Relaxed structures from a DFT study of AlCl3 adsorbed on Ir(111) precovered with 4.8 AlCl per nm²

They can include metastable forms and reference structures, such as a clean host or a free molecule. Learned potentials proposed many of the starting structures, and made any amorphous part.

A slab (Al6Cl8Ir96), relaxed in rev-vdW-DF2 with the first 64 atoms held:
110
Lattice="10.9144 0 0 -5.4572 9.4522 0 0 0 30" pbc="T T F"
Ir 1.364 0.788 6
Ir 4.093 0.788 6
Ir 6.822 0.788 6
Ir 9.55 0.788 6
Ir 0 3.151 6
Ir 2.729 3.151 6
Ir 5.457 3.151 6
Ir 8.186 3.151 6
Ir -1.364 5.514 6
Ir 1.364 5.514 6
Ir 4.093 5.514 6
Ir 6.822 5.514 6
Ir -2.729 7.877 6
Ir 0 7.877 6
Ir 2.729 7.877 6
Ir 5.457 7.877 6
Ir 0 0 8.228
Ir 2.729 0 8.228
Ir 5.457 0 8.228
Ir 8.186 0 8.228
Ir -1.364 2.363 8.228
Ir 1.364 2.363 8.228
Ir 4.093 2.363 8.228
Ir 6.822 2.363 8.228
Ir -2.729 4.726 8.228
Ir 0 4.726 8.228
Ir 2.729 4.726 8.228
Ir 5.457 4.726 8.228
Ir -4.093 7.089 8.228
Ir -1.364 7.089 8.228
Ir 1.364 7.089 8.228
Ir 4.093 7.089 8.228
Ir 0 1.575 10.456
Ir 2.729 1.575 10.456
Ir 5.457 1.575 10.456
Ir 8.186 1.575 10.456
Ir -1.364 3.938 10.456
Ir 1.364 3.938 10.456
Ir 4.093 3.938 10.456
Ir 6.822 3.938 10.456
Ir -2.729 6.301 10.456
Ir 0 6.301 10.456
Ir 2.729 6.301 10.456
Ir 5.457 6.301 10.456
Ir -4.093 8.665 10.456
Ir -1.364 8.665 10.456
Ir 1.364 8.665 10.456
Ir 4.093 8.665 10.456
Ir 1.364 0.788 12.684
Ir 4.093 0.788 12.684
Ir 6.822 0.788 12.684
Ir 9.55 0.788 12.684
Ir 0 3.151 12.684
Ir 2.729 3.151 12.684
Ir 5.457 3.151 12.684
Ir 8.186 3.151 12.684
Ir -1.364 5.514 12.684
Ir 1.364 5.514 12.684
Ir 4.093 5.514 12.684
Ir 6.822 5.514 12.684
Ir -2.729 7.877 12.684
Ir 0 7.877 12.684
Ir 2.729 7.877 12.684
Ir 5.457 7.877 12.684
Ir 2.741 0.005 14.895
Ir 5.467 0 14.913
Ir 8.19 0 14.906
Ir 10.912 0.002 14.92
Ir -1.357 2.356 14.905
Ir 1.374 2.356 14.912
Ir 4.111 2.361 14.905
Ir 6.831 2.369 14.933
Ir -2.719 4.721 14.915
Ir 0.01 4.731 14.895
Ir 2.73 4.724 14.915
Ir 5.472 4.718 14.913
Ir -1.353 7.092 14.888
Ir 1.367 7.071 14.919
Ir 4.086 7.075 14.907
Ir 6.81 7.067 14.877
Ir 2.746 1.549 17.072
Ir 8.225 1.547 17.122
Ir -1.313 3.912 17.106
Ir 1.34 3.906 17.098
Ir 4.117 3.917 17.131
Ir -0.048 6.288 17.116
Ir 5.462 6.33 17.074
Ir -2.728 6.365 17.088
Ir 4.108 8.643 17.078
Ir -4.078 8.651 17.102
Ir -1.384 8.67 17.078
Ir 1.371 8.658 17.125
Ir 0.006 1.574 17.155
Ir 5.449 1.551 17.241
Ir 6.834 3.967 17.222
Ir 2.765 6.296 17.229
Al -2.557 4.859 19.026
Al 6.942 0.684 19.12
Al 5.482 3.193 19.148
Al 2.726 4.579 19.086
Al 1.263 7.051 19.086
Al -4.237 8.987 19.528
Cl 0.066 1.511 19.669
Cl 5.431 7.543 20.545
Cl -2.362 9.357 20.541
Cl 1.184 5.3 20.637
Cl 6.897 2.262 20.78
Cl 4.107 3.921 20.816
Cl 1.445 8.534 20.798
Cl -2.378 5.269 21.081

A slab (Al6Cl8Ir96), relaxed in rev-vdW-DF2 with the first 64 atoms held:
110
Lattice="10.9144 0 0 -5.4572 9.4522 0 0 0 30" pbc="T T F"
Ir 1.364 0.788 6
Ir 4.093 0.788 6
Ir 6.822 0.788 6
Ir 9.55 0.788 6
Ir 0 3.151 6
Ir 2.729 3.151 6
Ir 5.457 3.151 6
Ir 8.186 3.151 6
Ir -1.364 5.514 6
Ir 1.364 5.514 6
Ir 4.093 5.514 6
Ir 6.822 5.514 6
Ir -2.729 7.877 6
Ir 0 7.877 6
Ir 2.729 7.877 6
Ir 5.457 7.877 6
Ir 0 0 8.228
Ir 2.729 0 8.228
Ir 5.457 0 8.228
Ir 8.186 0 8.228
Ir -1.364 2.363 8.228
Ir 1.364 2.363 8.228
Ir 4.093 2.363 8.228
Ir 6.822 2.363 8.228
Ir -2.729 4.726 8.228
Ir 0 4.726 8.228
Ir 2.729 4.726 8.228
Ir 5.457 4.726 8.228
Ir -4.093 7.089 8.228
Ir -1.364 7.089 8.228
Ir 1.364 7.089 8.228
Ir 4.093 7.089 8.228
Ir 0 1.575 10.456
Ir 2.729 1.575 10.456
Ir 5.457 1.575 10.456
Ir 8.186 1.575 10.456
Ir -1.364 3.938 10.456
Ir 1.364 3.938 10.456
Ir 4.093 3.938 10.456
Ir 6.822 3.938 10.456
Ir -2.729 6.301 10.456
Ir 0 6.301 10.456
Ir 2.729 6.301 10.456
Ir 5.457 6.301 10.456
Ir -4.093 8.665 10.456
Ir -1.364 8.665 10.456
Ir 1.364 8.665 10.456
Ir 4.093 8.665 10.456
Ir 1.364 0.788 12.684
Ir 4.093 0.788 12.684
Ir 6.822 0.788 12.684
Ir 9.55 0.788 12.684
Ir 0 3.151 12.684
Ir 2.729 3.151 12.684
Ir 5.457 3.151 12.684
Ir 8.186 3.151 12.684
Ir -1.364 5.514 12.684
Ir 1.364 5.514 12.684
Ir 4.093 5.514 12.684
Ir 6.822 5.514 12.684
Ir -2.729 7.877 12.684
Ir 0 7.877 12.684
Ir 2.729 7.877 12.684
Ir 5.457 7.877 12.684
Ir 5.47 0.012 14.921
Ir 8.181 0.001 14.919
Ir 6.825 2.346 14.917
Ir 9.542 2.349 14.905
Ir 1.349 2.351 14.867
Ir 4.102 2.361 14.912
Ir -2.724 4.723 14.903
Ir -0.003 4.727 14.919
Ir 2.743 4.728 14.898
Ir 5.467 4.718 14.915
Ir -4.088 7.09 14.919
Ir -1.347 7.08 14.892
Ir 1.373 7.086 14.919
Ir 4.106 7.086 14.904
Ir -5.446 9.443 14.904
Ir -2.707 9.451 14.897
Ir 0.013 1.592 17.07
Ir 2.69 1.605 17.092
Ir -1.351 3.919 17.078
Ir 1.374 3.923 17.099
Ir 6.837 3.935 17.124
Ir 4.072 3.956 17.084
Ir -2.687 6.289 17.103
Ir 0.004 6.301 17.149
Ir 2.747 6.275 17.074
Ir -1.352 8.629 17.104
Ir 1.352 8.628 17.12
Ir 4.128 8.646 17.13
Ir -4.065 8.7 17.134
Ir 5.41 1.572 17.214
Ir 8.228 1.572 17.228
Ir 5.452 6.278 17.245
Al 3.874 0.702 19.05
Al 6.782 2.367 19.114
Al 6.958 5.454 19.11
Al 5.556 7.951 19.121
Al 2.773 9.296 19.095
Al 1.174 4.237 19.528
Cl 0.038 6.223 19.673
Cl 3.059 4.6 20.527
Cl -0.065 2.798 20.561
Cl -3.802 7.142 20.664
Cl 6.881 0.677 20.754
Cl 6.848 3.91 20.808
Cl 4.161 8.529 20.806
Cl 3.457 0.751 21.109

A slab (Al6Cl8Ir96), relaxed in rev-vdW-DF2 with the first 64 atoms held:
110
Lattice="10.9144 0 0 -5.4572 9.4522 0 0 0 30" pbc="T T F"
Ir 1.364 0.788 6
Ir 4.093 0.788 6
Ir 6.822 0.788 6
Ir 9.55 0.788 6
Ir 0 3.151 6
Ir 2.729 3.151 6
Ir 5.457 3.151 6
Ir 8.186 3.151 6
Ir -1.364 5.514 6
Ir 1.364 5.514 6
Ir 4.093 5.514 6
Ir 6.822 5.514 6
Ir -2.729 7.877 6
Ir 0 7.877 6
Ir 2.729 7.877 6
Ir 5.457 7.877 6
Ir 0 0 8.228
Ir 2.729 0 8.228
Ir 5.457 0 8.228
Ir 8.186 0 8.228
Ir -1.364 2.363 8.228
Ir 1.364 2.363 8.228
Ir 4.093 2.363 8.228
Ir 6.822 2.363 8.228
Ir -2.729 4.726 8.228
Ir 0 4.726 8.228
Ir 2.729 4.726 8.228
Ir 5.457 4.726 8.228
Ir -4.093 7.089 8.228
Ir -1.364 7.089 8.228
Ir 1.364 7.089 8.228
Ir 4.093 7.089 8.228
Ir 0 1.575 10.456
Ir 2.729 1.575 10.456
Ir 5.457 1.575 10.456
Ir 8.186 1.575 10.456
Ir -1.364 3.938 10.456
Ir 1.364 3.938 10.456
Ir 4.093 3.938 10.456
Ir 6.822 3.938 10.456
Ir -2.729 6.301 10.456
Ir 0 6.301 10.456
Ir 2.729 6.301 10.456
Ir 5.457 6.301 10.456
Ir -4.093 8.665 10.456
Ir -1.364 8.665 10.456
Ir 1.364 8.665 10.456
Ir 4.093 8.665 10.456
Ir 1.364 0.788 12.684
Ir 4.093 0.788 12.684
Ir 6.822 0.788 12.684
Ir 9.55 0.788 12.684
Ir 0 3.151 12.684
Ir 2.729 3.151 12.684
Ir 5.457 3.151 12.684
Ir 8.186 3.151 12.684
Ir -1.364 5.514 12.684
Ir 1.364 5.514 12.684
Ir 4.093 5.514 12.684
Ir 6.822 5.514 12.684
Ir -2.729 7.877 12.684
Ir 0 7.877 12.684
Ir 2.729 7.877 12.684
Ir 5.457 7.877 12.684
Ir 0.005 0.008 14.94
Ir 4.099 2.349 14.917
Ir -1.356 2.37 14.886
Ir 1.38 2.355 14.945
Ir 6.813 2.357 14.908
Ir -2.705 4.727 14.867
Ir 2.727 4.725 14.911
Ir 5.458 4.717 14.891
Ir 0.014 4.752 14.911
Ir -1.359 7.1 14.915
Ir 1.364 7.08 14.912
Ir 4.089 7.078 14.904
Ir 6.818 7.084 14.877
Ir -2.722 9.448 14.922
Ir 0.011 9.444 14.908
Ir 2.731 9.445 14.901
Ir -1.368 3.942 17.049
Ir 2.75 1.553 17.138
Ir 8.211 1.578 17.087
Ir 1.339 3.928 17.111
Ir 4.123 3.911 17.127
Ir 6.861 3.968 17.099
Ir -2.79 6.263 17.084
Ir 5.468 6.312 17.066
Ir -4.104 8.648 17.14
Ir 4.105 8.643 17.087
Ir -1.371 8.698 17.116
Ir 1.383 8.668 17.12
Ir -0.027 1.608 17.156
Ir 5.466 1.557 17.247
Ir -0.02 6.281 17.212
Ir 2.78 6.298 17.219
Al -1.616 7.063 19.021
Al 7.019 0.73 19.106
Al 5.612 3.333 19.107
Al 2.832 4.612 19.098
Al 1.417 7.067 19.118
Al 0.968 0.079 19.404
Cl -0.416 1.833 19.666
Cl 2.823 1.276 19.896
Cl 6.997 2.383 20.713
Cl 4.478 4.429 20.748
Cl 1.361 5.29 20.7
Cl 1.797 8.597 20.78
Cl 5.832 8.144 20.911
Cl -1.595 7.145 21.125

A slab (Al6Cl8Ir96), relaxed in rev-vdW-DF2 with the first 64 atoms held:
110
Lattice="10.9144 0 0 -5.4572 9.4522 0 0 0 30" pbc="T T F"
Ir 1.364 0.788 6
Ir 4.093 0.788 6
Ir 6.822 0.788 6
Ir 9.55 0.788 6
Ir 0 3.151 6
Ir 2.729 3.151 6
Ir 5.457 3.151 6
Ir 8.186 3.151 6
Ir -1.364 5.514 6
Ir 1.364 5.514 6
Ir 4.093 5.514 6
Ir 6.822 5.514 6
Ir -2.729 7.877 6
Ir 0 7.877 6
Ir 2.729 7.877 6
Ir 5.457 7.877 6
Ir 0 0 8.228
Ir 2.729 0 8.228
Ir 5.457 0 8.228
Ir 8.186 0 8.228
Ir -1.364 2.363 8.228
Ir 1.364 2.363 8.228
Ir 4.093 2.363 8.228
Ir 6.822 2.363 8.228
Ir -2.729 4.726 8.228
Ir 0 4.726 8.228
Ir 2.729 4.726 8.228
Ir 5.457 4.726 8.228
Ir -4.093 7.089 8.228
Ir -1.364 7.089 8.228
Ir 1.364 7.089 8.228
Ir 4.093 7.089 8.228
Ir 0 1.575 10.456
Ir 2.729 1.575 10.456
Ir 5.457 1.575 10.456
Ir 8.186 1.575 10.456
Ir -1.364 3.938 10.456
Ir 1.364 3.938 10.456
Ir 4.093 3.938 10.456
Ir 6.822 3.938 10.456
Ir -2.729 6.301 10.456
Ir 0 6.301 10.456
Ir 2.729 6.301 10.456
Ir 5.457 6.301 10.456
Ir -4.093 8.665 10.456
Ir -1.364 8.665 10.456
Ir 1.364 8.665 10.456
Ir 4.093 8.665 10.456
Ir 1.364 0.788 12.684
Ir 4.093 0.788 12.684
Ir 6.822 0.788 12.684
Ir 9.55 0.788 12.684
Ir 0 3.151 12.684
Ir 2.729 3.151 12.684
Ir 5.457 3.151 12.684
Ir 8.186 3.151 12.684
Ir -1.364 5.514 12.684
Ir 1.364 5.514 12.684
Ir 4.093 5.514 12.684
Ir 6.822 5.514 12.684
Ir -2.729 7.877 12.684
Ir 0 7.877 12.684
Ir 2.729 7.877 12.684
Ir 5.457 7.877 12.684
Ir 0.005 0.005 14.917
Ir -1.354 2.372 14.912
Ir 1.374 2.355 14.945
Ir 4.092 2.355 14.899
Ir 6.83 2.378 14.885
Ir -2.713 4.738 14.904
Ir 0.022 4.732 14.927
Ir 2.726 4.73 14.916
Ir 5.461 4.723 14.914
Ir -1.339 7.067 14.907
Ir 1.366 7.07 14.925
Ir 4.087 7.066 14.914
Ir 6.817 7.064 14.876
Ir -2.724 9.448 14.916
Ir -0.011 9.438 14.872
Ir 2.744 9.449 14.884
Ir 2.756 1.545 17.133
Ir 5.481 1.548 17.072
Ir -0.025 1.561 17.146
Ir 8.187 1.554 17.056
Ir 1.403 3.912 17.137
Ir 5.461 6.331 17.073
Ir -2.735 6.375 17.092
Ir -4.094 8.641 17.104
Ir -1.344 8.661 17.067
Ir 1.373 8.737 17.068
Ir 4.093 8.661 17.064
Ir -1.347 3.914 17.156
Ir 4.121 3.893 17.162
Ir 6.816 3.926 17.164
Ir -0.018 6.331 17.262
Ir 2.778 6.327 17.257
Al 8.101 4.847 18.987
Al -0.006 4.585 19.114
Al 1.383 7.421 19.076
Al 5.601 3.119 19.166
Al 3.068 4.793 19.163
Al -4.158 9.258 19.446
Cl 3.021 1.237 19.734
Cl -0.357 1.318 19.711
Cl 6.593 1.992 20.688
Cl 4.728 4.754 20.706
Cl 1.493 4.293 20.798
Cl -1.728 4.936 20.89
Cl -4.192 7.855 21.043
Cl 1.435 7.768 21.149

A slab (Al6Cl8Ir96), relaxed in rev-vdW-DF2 with the first 64 atoms held:
110
Lattice="10.9144 0 0 -5.4572 9.4522 0 0 0 30" pbc="T T F"
Ir 1.364 0.788 6
Ir 4.093 0.788 6
Ir 6.822 0.788 6
Ir 9.55 0.788 6
Ir 0 3.151 6
Ir 2.729 3.151 6
Ir 5.457 3.151 6
Ir 8.186 3.151 6
Ir -1.364 5.514 6
Ir 1.364 5.514 6
Ir 4.093 5.514 6
Ir 6.822 5.514 6
Ir -2.729 7.877 6
Ir 0 7.877 6
Ir 2.729 7.877 6
Ir 5.457 7.877 6
Ir 0 0 8.228
Ir 2.729 0 8.228
Ir 5.457 0 8.228
Ir 8.186 0 8.228
Ir -1.364 2.363 8.228
Ir 1.364 2.363 8.228
Ir 4.093 2.363 8.228
Ir 6.822 2.363 8.228
Ir -2.729 4.726 8.228
Ir 0 4.726 8.228
Ir 2.729 4.726 8.228
Ir 5.457 4.726 8.228
Ir -4.093 7.089 8.228
Ir -1.364 7.089 8.228
Ir 1.364 7.089 8.228
Ir 4.093 7.089 8.228
Ir 0 1.575 10.456
Ir 2.729 1.575 10.456
Ir 5.457 1.575 10.456
Ir 8.186 1.575 10.456
Ir -1.364 3.938 10.456
Ir 1.364 3.938 10.456
Ir 4.093 3.938 10.456
Ir 6.822 3.938 10.456
Ir -2.729 6.301 10.456
Ir 0 6.301 10.456
Ir 2.729 6.301 10.456
Ir 5.457 6.301 10.456
Ir -4.093 8.665 10.456
Ir -1.364 8.665 10.456
Ir 1.364 8.665 10.456
Ir 4.093 8.665 10.456
Ir 1.364 0.788 12.684
Ir 4.093 0.788 12.684
Ir 6.822 0.788 12.684
Ir 9.55 0.788 12.684
Ir 0 3.151 12.684
Ir 2.729 3.151 12.684
Ir 5.457 3.151 12.684
Ir 8.186 3.151 12.684
Ir -1.364 5.514 12.684
Ir 1.364 5.514 12.684
Ir 4.093 5.514 12.684
Ir 6.822 5.514 12.684
Ir -2.729 7.877 12.684
Ir 0 7.877 12.684
Ir 2.729 7.877 12.684
Ir 5.457 7.877 12.684
Ir 0.011 0 14.926
Ir 8.187 0.009 14.884
Ir 1.355 2.344 14.921
Ir -1.349 2.363 14.926
Ir 4.095 2.351 14.902
Ir 6.845 2.363 14.92
Ir -2.723 4.718 14.898
Ir -0.002 4.716 14.896
Ir 2.728 4.715 14.905
Ir 5.465 4.716 14.903
Ir -4.081 7.102 14.892
Ir -1.362 7.086 14.916
Ir 1.358 7.098 14.889
Ir 4.112 7.084 14.896
Ir -2.722 9.45 14.912
Ir 0.001 9.448 14.922
Ir 8.225 1.531 17.115
Ir 2.75 1.595 17.119
Ir 5.464 1.597 17.135
Ir 1.392 3.941 17.093
Ir -1.358 3.984 17.109
Ir 4.086 3.963 17.081
Ir 6.827 3.967 17.149
Ir -2.775 6.276 17.109
Ir 0.076 6.274 17.123
Ir 2.738 6.295 17.077
Ir 5.468 6.279 17.075
Ir -4.063 8.626 17.14
Ir 1.404 8.636 17.071
Ir 4.044 8.615 17.092
Ir -1.353 8.673 17.229
Ir 0.038 1.578 17.273
Al -1.371 6.968 19.018
Al 5.39 9.256 19.04
Al 4.241 0.774 19.123
Al 6.986 2.294 19.076
Al -0.586 2.977 19.172
Cl 4.247 4.215 20.334
Cl 5.964 0.964 20.693
Cl 8.578 2.913 20.689
Cl 2.697 1.042 20.873
Cl 0.733 3.959 20.858
Cl -1.438 6.949 21.128
Cl 5.022 9.054 21.109
Al 2.762 3.208 21.466
Cl 2.853 3.326 23.548
